Simulation summary

Within DD-RSH-CAM, ruthenium incorporated on the indium sublattice ($\mathrm{Ru_{In}}$) in cubic ordered In$_{0.25}$Al$_{0.75}$P (No. 215) (atomically ordered alloy) is found to have a nearest-neighbor Ru-P distance (charge state -2) of 2.37 Å and a Ru dopant offset from the lattice site at q = -2 of 0.00 Å.